Computed values

Compound  Space group  Method  Result
VPtSe4  C2/m, No. 12  PBEsol+SOC  average DOS within approximately ±0.2 eV of the Fermi level 0.431 states/eV per atom; largest local spin magnetic moment μ$_{spin}$ 1.325 μB; maximum on-site orbital magnetic moment (absolute value) 0.035 μB
trigonal Cd$_2$Hg$_4$Se$_3$Te$_3$  P3m1, trigonal  DFT (PBEsol)  crystallographic density D$_x$ 7.224 g/cm^3; average nearest-neighbour interatomic distance 2.714 Å; unit-cell edge length a 4.471 Å; lattice constant c 21.86 Å; ⟨d⟩ from the Hg site to its 4 NNs 2.742 Å